formula & space group & theory & result \\
\hline
Ra2AmB6O12 & R-3 & r2SCAN & Am atomic magnetic moment μ(Am) 6.27 μ_B \\
intermetallic V6Cr2Ga & C2/m & r2SCAN & first-neighbor distance r(V–V) 2.47 Å; nearest-neighbour bond length d(V–Cr) 2.52 Å; nearest-neighbour bond length d(V–Ga) 2.62 Å \\
Bi7O20P4 & P-1 & r2SCAN & B/G ratio 1.80; longitudinal speed of sound 4.12 km s⁻¹; S-wave velocity V_S 2.33 km s⁻¹; average sound velocity 2.59 km s⁻¹; θ_Debye 322 K; κ_min 0.85 W/m·K \\
Ti6IrC4 (titanium iridium carbide) & Cmcm & r2SCAN & number of 3d electrons per titanium atom in filled states 2.8; Ti 3d-band center vs. E_F (occupied states) -2.56 eV; number of 5d electrons per iridium atom in filled states 8.0; Ir 5d-band center vs. E_F (occupied states) -3.26 eV; number of 2p electrons per carbon atom in filled states 3.4; C 2p-band center vs. E_F (occupied states) -3.06 eV \\
intermetallic Y2PtCu3Ga4 & P-4m2 & r2SCAN & nearest-neighbour bond length d(Cu–Ga) 2.36 Å; nearest-neighbour bond length d(Pt–Ga) 2.48 Å; nearest-neighbour bond length d(Y–Cu) 3.13 Å \\
B3Eu4LiN6 & Im-3m & r2SCAN & highest zero-field quadrupole resonance frequency of the N nuclei 0.242 MHz \\
Cu7FeLa6O20Sr2 & Pm & r2SCAN+U & ΔH_f -2.4 eV per atom \\
Nb9O25P & I-4 & r2SCAN shifted to the HSE06 gap & n_o(589 nm) 2.23; n (E ∥ c, λ = 589 nm) 2.22 \\
ZrTiTe3 (zirconium titanium telluride) & Cmc2_1 & r2SCAN+rVV10 & total DOS at the Fermi energy calculated with SOC 0.18 per eV per atom \\
ordered Rb0.2Na0.8Br & C2/m & r2SCAN+rVV10 & effective mass of holes in the b direction 2.7 m_0; hole effective mass along a direction 9° from [101] 3.3 m_0; hole effective mass along a direction 9° from [10−1] 3.9 m_0 \\
intermetallic Y6Rh5In & Immm & r2SCAN & real part of the dielectric function at 633 nm -3.5; ε_2 at 633 nm 8.4 \\
iridium disulfide & P-1 & r2SCAN+rVV10 & orbital-resolved DOS at E_F for Ir 5d (eV⁻¹ per Ir atom) 0.033; orbital-resolved DOS at E_F for S 3p (eV⁻¹ per S atom) 0.017 \\
Hf4SnC2Te & P-6m2 & r2SCAN & mean Hf Bader volume 13.6 Å^3; mean Sn Bader volume 28.8 Å^3; mean C Bader volume 14.9 Å^3; mean Te Bader volume 27.0 Å^3 \\
CaRuRhAs2 (calcium ruthenium rhodium arsenide) & I-4m2 & r2SCAN & absorptive part of the interband relative permittivity at 3 eV 9.2; absorptive part of the interband relative permittivity at 5 eV 8.7 \\
AgK2PS4 & P-1 & r2SCAN+rVV10 & principal component of the electric field gradient at the silver site 12.7 ×10²¹ V/m²; silver electric field gradient (EFG) asymmetry parameter 0.31; principal component of the electric field gradient at the phosphorus site -1.17 ×10²¹ V/m²; phosphorus electric field gradient (EFG) asymmetry parameter 0.59 \\
gallium(II) sulfide & P-6m2 & r2SCAN+rVV10 & average Bader charge of Ga 0.88 e; average Bader charge of S -0.88 e \\